Computed values

r2SCAN predicts that CrNi2Cu (P4/mmm) (remark: metallic, and in good metals electrons carry most of the heat) has a Pugh's ratio B/G of 1.95, a longitudinal acoustic velocity of 5.91 km/s, a vt of 3.26 km/s, a Debye sound velocity vD of 3.64 km/s, a Debye temperature TD of 484 K and a lower limit of lattice thermal conductivity of 1.4 W/(m K). r²SCAN+U gives CsVP2O7 (P21/c) a Pugh's ratio B/G of 1.46, a longitudinal acoustic velocity of 5.66 km/s, a vt of 3.39 km/s, a Debye sound velocity vD of 3.75 km/s, a Debye temperature TD of 460 K and a lower limit of lattice thermal conductivity of 1.2 W/(m K). r²SCAN+U gives Mg2Mn(PO4)2 (P21/c) a Pugh's ratio B/G of 1.95, a longitudinal acoustic velocity of 6.57 km/s, a vt of 3.62 km/s, a Debye sound velocity vD of 4.04 km/s, a Debye temperature TD of 515 K and a lower limit of lattice thermal conductivity of 1.4 W/(m K). r2SCAN predicts that Sr₃Au₈In₃ (C2/m) (remark: metallic, and in good metals electrons carry most of the heat) has a Pugh's ratio B/G of 3.47, a longitudinal acoustic velocity of 2.96 km/s, a vt of 1.35 km/s, a Debye sound velocity vD of 1.52 km/s, a Debye temperature TD of 158 K and a lower limit of lattice thermal conductivity of 0.38 W/(m K).